PBEsol ΔSCF on r²SCAN+rVV10 geometries gives a C atom (in a molecule with no bond to the surface; bonded to 2 H, N and C; one of 3 alike) of intact adsorbed NEt3 on (101) surface of α-cristobalite SiO2 with a single-silanol density of 4.9 nm⁻² (coverage 0.61 per nm²) (remark: not checked against measurements) a core-level C 1s binding-energy shift (relative to C bonded to 2 H, N and C in gaseous NEt3) of 0.42 eV.